r2SCAN predicts that Ba2Al3Si [Pmm2, No. 25] has a reflectivity for light of wavelength 450 nm of 44 %, a reflectivity for light of wavelength 550 nm of 38 %, a reflectivity for light of wavelength 633 nm of 40 % and a reflectivity for light of wavelength 650 nm of 41 %.